First-principles data

β-Ga2O3 [C2/m], Au on Ga's site, in its lowest form at each charge by DD-r2SCAN (remark: not checked against measurements) -> ΔV_rel (q = +1, E_F = E_V) 5.8 Å^3, relaxation volume for q = +1, E_F at the CBM 13.0 Å^3
orthorhombic Hf0.5Zr0.5O2 sandwiched between two TiN(111) electrodes with 5.6 extra O/nm², O atom (bonded to 1 B at 1.49 Å, 3 Hf at 2.17 to 2.27 Å and 1 Zr at 2.65 Å; bonded to the added B; 2.6 Å into the orthorhombic Hf0.5Zr0.5O2 from the electrode's outer plane that the polarization points towards) at interstitial B (1.6 Å into the orthorhombic Hf0.5Zr0.5O2 from the electrode's outer plane that the polarization points towards) in a stack by PBEsol ΔSCF on r2SCAN geometries (remark: atoms' shifts narrowly missed their lab check; one small model of the interface; the oxide has a head-to-head domain wall; includes a wider rearrangement of the stack; atoms move off their sites; a final state screened by an electron from the metal, up to 1 eV under the poorly screened one; the oxide's binding energies are probably too high) -> XPS binding energy of O 1s with respect to the Fermi level, calibrated to a single experimental line 532.21 eV
V_O with added S near the a-Al2O3/a-In3GaZn2O8 interface, at a depth of 0.4 Å in amorphous Al2O3 from interface 1 by HSE06 hybrid DFT (remark: one site in one model) -> net spin polarization N↑ − N↓ in charge state +3 1 Bohr magnetons, minimum bond length at the S atom (S–O bond), charge state +3 1.59 Å, IAO charge of the S atom, charge state +3 0.54 e, largest atomic Hirshfeld spin population, on S, charge state +3 0.56 Bohr magnetons
zinc-blende indium arsenide, Au_i defect, atoms exchanged with reservoirs of the pure elements by rev-vdW-DF2 with HSE06 band edges (remark: a lower state may be missing; not checked against measurements) -> formation energy for E_F in the middle of the band gap 1.28 eV, thermodynamically stable charge state at E_F = E_VBM + E_g/2 1 e
CoAl (cobalt aluminide) [Pm-3m, #221], slip on (110) with slip vector [001], 2% in-plane biaxial compression by r2SCAN meta-GGA (remark: not checked against measurements) -> γ_usf with in-plane atomic positions held fixed and relaxation along the plane normal 2279 mJ/m², fractional slip displacement at the energy maximum, relaxed only along the plane normal 0.5, ideal shear strength (atoms relaxed only normal to the slip plane) 25.86 GPa
Pca21-phase Hf0.5Zr0.5O2 with aluminum on 6.25% of its cation sites, 1.56% of its O sites vacant to compensate and a further 3.12% vacant without compensation, at zero stress, single quasirandom Hf15Zr15Al2O61 supercell without domain walls, tensor axes: 1 long axis, 3 along P (P = 0 in fluorite) by r2SCAN+rVV10 (remark: not checked against measurements) -> elastic stiffness coefficient c11 (Voigt notation) 349 GPa, elastic stiffness coefficient c22 (Voigt notation) 381 GPa, elastic stiffness coefficient c33 (Voigt notation) 366 GPa, elastic stiffness coefficient c23 (Voigt notation) 127 GPa, elastic stiffness coefficient c13 (Voigt notation) 103 GPa, elastic stiffness coefficient c12 (Voigt notation) 138 GPa
Cl_Co in CoSi2(111) (Si-terminated, site depth 3.8 Å) by rev-vdW-DF2 -> vertical offset of Cl above the highest atoms of the clean substrate -3.51 Å, off-site relaxation distance of chlorine 0.27 Å, r(Cl–nearest Si) 2.60 Å, q_Bader(Cl) -0.80 e, maximum host-atom displacement Δr_max 0.74 Å
clean Mo(110), surface Mo atom (bonded to 10 Mo, and to Ga of the adsorbate; level with the adsorbate-free surface's top heavy atom; one of 3 alike) beside reacted GaMe3 (split into CH3Ga (on Mo) and 2 × CH3 (on Mo)), surface coverage 0.89 nm⁻² by r2SCAN+rVV10 (remark: other products may be lower) -> length of the shortest molybdenum–molybdenum bond 2.66 Å, longest Mo–Mo bond length 3.22 Å, d(Mo–Ga_ads) 2.58 Å
interstitial chlorine in amorphous indium gallium zinc oxide (In:Ga:Zn = 2:1:2), Fermi level at the conduction band edge, relative to ½Cl2 by HSE06 (relaxed in HSE06) (remark: a learned potential made the glass; not checked against measurements) -> σ(E_f) over sites, q = -1 0.45 eV
amorphous Al2O3 bearing 7.2 fluorine atoms per square nanometer, reaction [C6H7N]* + MoO2Cl2 → [C6H7N]·MoO2Cl2 at a full inhibitor layer of aniline (bound by aniline → aniline*; 0.9 per nm²), 1.11 nm² surface unit cell, gas-phase pressure of 10 Pa by transition-state theory on optB88-vdW//r2SCAN+rVV10 (remark: not checked against measurements; one patch of a glass that a learned potential made; the slab has a lower form; with estimated vibrations) -> common logarithm of the net per-site reaction rate in s⁻¹ at 250 °C, competition from other reactions ignored -9.6, common logarithm of the net per-site reaction rate in s⁻¹ at 400 °C, competition from other reactions ignored -6.3, common logarithm of the net per-site reaction rate in s⁻¹ at 550 °C, competition from other reactions ignored -4.3
amorphous SiO2 with 4.1×10¹⁴ OH/cm², reaction O-H* + Ru(EtCp)(dmpd) → O-Ru(EtCp)* + Hdmpd (Ru(EtCp)(dmpd) = (2,4-dimethylpentadienyl)(ethylcyclopentadienyl)ruthenium), 1.45 nm² surface unit cell, gas-phase pressure of 10 Pa by transition-state theory on rev-vdW-DF2//r2SCAN+rVV10 (remark: this method missed its lab check on sticking probabilities; an approximate top, which may be no true saddle; one patch of a glass that a learned potential made; the slab has a lower form) -> Arrhenius activation energy of the reaction from the adsorbed state at 250 °C 0.50 eV, log10 of the first-order rate constant for reaction of the adsorbed species, in s⁻¹, at 250 °C 7.9, log k_b (base 10, backward reaction, s⁻¹) at 250 °C 10.6, lg(r_f / s⁻¹) per site, reverse reaction excluded, T = 250 °C 3.3
SiN:H (amorphous, H content 20 at.%, model Si44N62H26), one Xe atom, diffusion bottleneck in one simulation cell, ring of 9 Si + 9 N, center 1.68 Å from the nearest unperturbed host atom, closest contact d(Xe–H) = 2.42 Å by r2SCAN+rVV10 (remark: the glass is a bond-switching model) -> site-to-site jump distance across the barrier 5.0 Å, largest shift in position of a glass atom from before to after the hop 0.8 Å, energy barrier for that single jump from its higher-energy side at coarser settings 0.27 eV, E_m of that single hop from its lower-energy site (coarser settings) 3.73 eV
amorphous Ga-Zn mixed oxide with a molar Ga-to-Zn ratio of 2:1, O atom (bonded to 2 Ga and 1 Zn; 3.62 Å from the defect) at interstitial H (charge -1; as H on metal; nearest metals Ga at 1.6 Å, Ga at 1.9 Å, Ga at 2.6 Å, Zn at 2.7 Å and Zn at 3.2 Å) by r2SCAN meta-GGA (remark: not checked against measurements; a learned potential made the glass; usually not the lowest form at this charge; without the cell's charged background, about 0.2 eV higher per unit of positive charge; with the core hole its sign may differ) -> O 1s BE shift (initial state only) vs. mean O BE of the defect-free film 0.05 eV, initial-state oxygen 1s core-electron binding energy minus that of the same atom without the defect 0.00 eV
aqueous Si(OH)F2-OSiH3 + H2F3⁻ reaction (Si–O cleavage, SiO2 cluster model), associative pathway, 3 additional explicit waters, etchant concentration 1 mol/L by ωB97M-V/SMD//B3LYP-D4 (remark: this method missed its lab check) -> Gibbs free energy of activation ΔG‡ at 25 °C for the greatest climb from the reactants or any previously reached minimum 27.3 kJ/mol, decadic logarithm of the Eyring–Polanyi rate per bond in s⁻¹ at 25 °C with etchant at 1 mol dm⁻³ 8.0
gas-phase reaction Al(CH3CH2CH2CH2)(CH3)2 → Al(CH3)2 + CH3CH2CH2CH2 by a collision-limit estimate on CCSD(T)//PBE0-D3(BJ) with Lindemann falloff (remark: not checked against measurements) -> log₁₀ k_ub (s⁻¹), upper bound at T = 300 °C and p(N2) = 100 Pa -10.0
the reaction Ta((CH3)3CN)(NH2)* → Ta(NH2)* + (CH3)3CN* on N-terminated ε-TaN(10-11) by harmonic transition-state theory on RPBE//rev-vdW-DF2 -> log10(k_f/s⁻¹) at 200 °C 0.8, log10(k_f/s⁻¹) at 300 °C 3.0, log10(k_f/s⁻¹) at 400 °C 4.5, log10 of the reverse rate coefficient in s⁻¹ per surface site at 300 °C, for unit coverages of the reacting species 7.6
Br/Al(111) with 14.5 Br atoms nm⁻² adsorbed on the originally clean surface, removal of one surface atom as AlBr3(g), simulation cell with a 0.83 nm² cross-section parallel to the surface by RPBE//r2SCAN+rVV10 (remark: not checked against measurements; a rebuilt layer, which a real surface needn't reach; an upper bound) -> removal energy of the most easily removed site found, with surface species providing any ligands -1.11 eV
CF2O(a) → CFO(a) + F(a) on the Ir(211) facet by optB88-vdW//rev-vdW-DF2 (remark: not checked against measurements) -> reaction energy with each species adsorbed separately -1.12 eV
TiN (titanium nitride) [Fm-3m, #225], under [221] uniaxial tensile stress by r2SCAN meta-GGA -> stored elastic energy at 1% elongation 1.4 meV per atom, stored elastic energy at 2.5% elongation 8.5 meV per atom, stored elastic energy at 5% elongation 32.5 meV per atom, stored elastic energy at 7.5% elongation 70.4 meV per atom, stored elastic energy at 10% elongation 120.3 meV per atom, stored elastic energy at 12.5% elongation 180.1 meV per atom
amorphous HfO2 with 6.7 OH per nm², reaction O-H* + Hf(OtBu)4 → O-Hf(OtBu)3* + tBuOH (Hf(OtBu)4 = tetrakis(tert-butoxo)hafnium) at a full inhibitor layer of trimethoxy(propyl)silane (bound by Si(nPr)(OMe)3 + H* → SiC5H13O2* + CH4O; 2.5 per nm²), 1.19 nm² cell, gas at 10 Pa by transition-state theory on rev-vdW-DF2//r2SCAN+rVV10 (remark: not checked against measurements; crowded by its periodic images; from a constrained structure, not a true saddle; one patch of a glass that a learned potential made; with estimated vibrations) -> log10 of the first-order rate constant for reaction of the adsorbed species, in s⁻¹, at 250 °C -36.8
a shorted capacitor of tetragonal (P4mm) KNbO3 (001) between SrO-ended SrRuO3(001) electrodes, 17 cation planes thick, ending in NbO2, cubic perovskite SrRuO3 strained to fit the film, abrupt single-domain model, at the interface that the polarization points away from by r2SCAN+rVV10 (remark: not checked against measurements) -> height of the first electrode layer above the film's outermost cations 2.07 Å, interface-plane rumpling on the electrode side 0.15 Å, QTAIM charge per unit area on the closer half of the electrode 0.19 e/nm², mean Bader charge q_Bader of the film's outermost O -1.29 e, maximum height of the film's O atoms above its outermost cation plane 0.12 Å
cadmoselite (cadmium selenide), Si_Se defect by r2SCAN+rVV10 with HSE06 band edges (remark: a further charge may be stable) -> lowest thermodynamically stable charge state -1 e
gas-phase reaction Al(CH3CH(CH2)CH3)2(CH2CHCH2) → Al(CH3CH(CH2)CH3)(CH2CHCH2)(CH3) + CH3CHCH2 by RPBE//PBE0-D3(BJ) (remark: not checked against measurements) -> ΔH_r(T = 298 K) 29.8 kJ/mol
cyclo[C(CH2CH3)CH2CH2CH2CH]* → cyclo[C(CH2CH3)CH2CH2CHCH]* + H* on the Si-terminated (111) surface of NiSi2 by harmonic transition-state theory on r2SCAN+rVV10//rev-vdW-DF2 (remark: the same calculation in rev-vdW-DF2 missed its lab check on barriers) -> log10(k_f/s⁻¹) at 200 °C 5.0, log10(k_f/s⁻¹) at 300 °C 6.6, log10(k_f/s⁻¹) at 400 °C 7.7, log10 of the reverse rate coefficient in s⁻¹ per surface site at 300 °C, for unit coverages of the reacting species 4.1, log10 of the reactive uptake coefficient per gas-surface collision at T = 300 °C -1.8
polar orthorhombic (Pca21) Hf0.5Zr0.5O2 with Lu on 3.12% of the cation sites and Ta on 3.12% of the cation sites, stress-free, one quasi-random Hf15Zr15LuTaO64 cell, single domain, axis 1 the long one and 3 along the polarization as counted from fluorite by r2SCAN+rVV10 (remark: not checked against measurements) -> elastic stiffness coefficient c44 (Voigt notation) 93 GPa, elastic stiffness coefficient c55 (Voigt notation) 94 GPa, elastic stiffness coefficient c66 (Voigt notation) 133 GPa
a free-standing (111) film of 8 cation layers cut from monoclinic (P21/c) Hf0.5Zr0.5O2, Hf and Zr in alternate planes, with 4 H2O taken up on each face per 49 Å² cell by r2SCAN+rVV10 (remark: not checked against measurements; sensitive to the arrangement of H) -> interlayer spacing between cation layers 1 and 2 (numbered from the surface with the higher vacuum level) 2.830 Å, interlayer spacing between cation layers 2 and 3 (numbered from the surface with the higher vacuum level) 2.830 Å, interlayer spacing between cation layers 3 and 4 (numbered from the surface with the higher vacuum level) 2.826 Å, interlayer spacing between cation layers 4 and 5 (numbered from the surface with the higher vacuum level) 2.826 Å, interlayer spacing between cation layers 5 and 6 (numbered from the surface with the higher vacuum level) 2.826 Å, interlayer spacing between cation layers 6 and 7 (numbered from the surface with the higher vacuum level) 2.828 Å
H2 adsorbed on Hf/N-terminated HfN(100) by rev-vdW-DF2 (remark: the program warned about an electronic state) -> change in zero-point vibrational energy (ZPVE) upon adsorption 0.09 eV, net atoms-in-molecules (AIM) charge of the adsorbate -0.04 e, work function change upon adsorption at one adsorbate per 1.03 nm² -0.13 eV, highest-frequency harmonic mode of the adsorbate 3912 cm⁻¹
β-silicon nitride [P63/m, #176], Au_i defect, charge -2, spin 1/2, about Cs symmetry, nucleus: Si with 4 N at 1.78 to 1.89 Å and 1 Si at 2.47 Å, with the most spin, mean of 2 alike by HSE06 hybrid DFT (remark: this charge is never the stable one; the isotropic part lacks core polarization) -> Fermi-contact hyperfine coupling a for silicon-29 -208 MHz, anisotropic ²⁹Si hyperfine constant b (A∥ = a + 2b) -23.6 MHz
single Mo adatom on Si-substituted Ta(110) (Si in 1/4 of the top layer) by DFT (PBEsol) (remark: the same calculation in r2SCAN+rVV10 missed its lab check on metal adatoms; the added element's arrangement is assumed) -> ΔE_ads from the free atom (negative = exothermic) -6.290 eV
V_O with added N near the a-HfO2/a-InGaZn4O7 interface, at a depth of 2.7 Å in amorphous InGaZn4O7 from interface 1 by HSE06 hybrid DFT (remark: one site in one model; not checked against measurements) -> dissociation energy for release of a free N atom, defect charge q = +1 in both initial and final states 3.49 eV, dissociation energy for release of a free N atom, defect charge q = 0 in both initial and final states 4.16 eV
layered hexagonal (held flat) GaN with La on 33.3% of the cation sites, clamped to the wurtzite phase's (0001) plane at +1% biaxial strain, one quasi-random Ga32La16N48 cell by r2SCAN meta-GGA (remark: not checked against measurements) -> unit-cell edge length a 3.479 Å, cell length c 5.883 Å
aqueous cleavage of the Hf-O bond of Hf(OH)3-OAl(OH)2(H2O) (a cluster model of doped or mixed HfO2) by HF with H3O⁺, 3 extra explicit H2O, [preassociated etchant] = 1 M, via initial coordination of the entering group to the metal by ωB97M-V/SMD//B3LYP-D4 (remark: this method missed its lab check; the change with temperature is unreliable; the metal has fewer neighbors than in many solids, so may react far more easily than its film; the metal may hold too few waters; ωB97M-V's barriers on metals are below measured ones; forms with a further bridge, which can be much lower, were left out) -> Gibbs free energy of activation ΔG‡ at 80 °C for the greatest climb from the reactants or any previously reached minimum 42.4 kJ/mol, log₁₀(k_TST/s⁻¹) per bond (80 °C, [preassociated etchant] = 1 M) 6.6